Computed values

Crystal; Symmetry; System; Functional; Remark; Result
YbAl3; Pm-3m; (111) surface, 9.7 Å film; MS-B86bl; doubtful: it includes the strain energy of another functional's geometry; E_surf 1.06 J m-2
Zr₄InC₂S; P-6m2; neutral V_C, 32-atom cell; MS0; -; mean density of states in a window of roughly ±0.4 eV centred on EF 0.359 states/eV per atom
KBaHgSb; F-43m; -; r2SCAN+D3(BJ); -; hole effective mass mh* harmonically averaged over directions 0.409 m_e
ordered Hg₀.₇₅Zn₀.₂₅S; -; (010)-oriented slab, about 8 Å thick (on the ordered crystal's own axes); PBEsol; -; valence band maximum below the vacuum level 5.69 eV
Hg₄Ag₅; I4/mmm; -; r2SCAN; -; "unit cell dimension a 9.073 Å; c lattice constant 4.280 Å; D_calc 12.65 g/cc; mean distance to the closest neighbouring atom 2.929 Å; average distance from Ag to its 12 nearest neighbors 2.998 Å"
Cu₆InO₈; Fm-3m; C_O, 12.5% C; HSE12; -; mean density of states in a window of roughly ±0.4 eV centred on EF 0.286 states/eV per atom
L12 trinickel silicide; -; Zn_Ni, 1 in 24; PBEsol; -; ΔE_sub 0.48 eV
Sc₄CSn₂; I4/mmm; Si_C, 1 in 5; r2SCAN+SOC; doubtful: it includes the strain energy of another functional's geometry; ΔE_sub 2.62 eV
Sr₂LaTaO₆; P2₁/c; neutral V_Sr, 40-atom cell; PBEsol; doubtful: two programs disagree under PBEsol; largest local spin magnetic moment μ_spin 0.428 μB
Zr₂Sn₄S₅ClSe₆; Cm; far pair; rVV10; -; pair binding energy (negative = bound) 0.361 eV
AgCuF6; P312; neutral Ag interstitial, 24-atom cell, from the pure elements; r2SCAN; -; E_form -0.58 eV
Pb₄Sn₄Se₂Te₅S; C2/m; -; LDA; doubtful: it includes the strain energy of another functional's geometry; formation energy referenced to the Cmmm phases of Pb₂Sn₂SeTe₃ and Pb₂Sn₂SeS₃ 7.255 meV atom⁻¹
bcc tantalum metal; -; (3 1 1) surface, 4.5 Å film; r2SCAN; -; "mean distance to the closest neighbouring atom 2.605 Å; separation of the film's two opposite outermost atomic planes 3.455 Å; shortest interatomic distance d_min 2.587 Å"
La₂AgP₂O; C2/m; -; HSE06; -; ΔEf -1.82 eV per atom
Mn2NiPtS4O16; C2/m; -; r2SCAN; doubtful: a missing or small moment may come from starting with too little spin, or none; magnetic moment per atom 0.50 μB per atom
NaTl₂CrCl₆; P-3m1; -; PBEsol+DMFT; -; "maximum long-time d-shell magnetic moment in the paramagnetic phase 3.054 μB; highest instantaneous on-site magnetic moment of the d electrons 3.214 μB"
NbSe₂ (niobium diselenide); P6₃/mmc; Al_Nb (site 1 of 2), 1 in 12; HSE06+D3(BJ); -; ΔE_sub 1.42 eV
Sr₄PdZn₃; Pmm2; neutral V_Sr (next to 2 Pd and 4 Zn), 32-atom cell, from the pure elements; HSE06; doubtful: it includes the strain energy of another functional's geometry; E_form 1.66 eV
TaWS₄; Pmmn; vanadium on the Ta site, 1 in 4; HSE06+D3(BJ); -; mean density of states in a window of roughly ±0.4 eV centred on EF 0.285 states/eV per atom
Ca₅Pd₂; P-1; Ta_Ca (4-fold site), 1 in 20; HSE06; -; ΔE_sub 2.58 eV
ordered Ba₀.₅Sr₀.₅Cl₂; R-3m; (11-20) surface, 10.0 Å film; PBEsol; -; electron affinity 1.44 eV
AgAuS₂; C2/m; -; PBEsol; without LO-TO splitting; highest phonon wavenumber at q = 0 (without LO–TO splitting) 321 cm⁻¹
Mg2Cd2TeSe3; C2; -; MACE-MPA-0 (machine-learned potential); -; ΔEf -0.87 eV per atom
MgZn₃Se₃Te; P3m1; Bi_Te, 1 in 4; r2SCAN; -; "unit cell dimension a 4.120 Å; c lattice constant 13.69 Å; avg. dopant–NN distance (4 neighbors) 2.644 Å; change in cell volume per atom 0.251 %"
YSO; Cmce; neutral O vacancy, 36-atom cell; RS-DDH; -; "calculated largest spacing between adjacent energy levels near the Fermi level 1.435 eV; calculated electronic gap between occupied and empty levels 1.435 eV"
TeO₃ (tellurium trioxide); P6₃22; neutral V_O, 48-atom cell, O-rich; r2SCAN; -; E_form 2.08 eV
K₂PtSb₂; Cmcm; -; r2SCAN+D3(BJ)-ATM; doubtful; hole effective mass mh* harmonically averaged over directions 1.069 m_e
Cd₂Zn₂SSe₃; R3m; -; DD-r2SCANH; -; "calculated largest spacing between adjacent energy levels near the Fermi level 2.010 eV; calculated electronic gap between occupied and empty levels 2.010 eV"
MoPd₂; Cmcm; (1 0 0) surface, 12.3 Å film; r2SCAN; -; vacuum work function 4.98 eV
Sc10HfZrAg8; I4/mmm; -; PBEsol; -; "mean density of states in a window of roughly ±0.4 eV centred on EF 1.080 states/eV per atom; formation energy referenced to the P4/mmm phases of Sc₅HfAg₄ and Sc₅ZrAg₄ 0.316 meV atom⁻¹"
V₃PtN; C2/m; -; PBEsol; -; mean density of states in a window of roughly ±0.2 eV centred on EF 0.834 states/eV per atom
rock-salt SrS; Fm-3m; -; PBEsol; -; "Poisson's ratio (Voigt–Reuss–Hill average) 0.233; polycrystalline longitudinal sound velocity 5.160 km/s; vt (polycrystal) 3.044 km/s; Debye temperature derived from elastic moduli 336.4 K"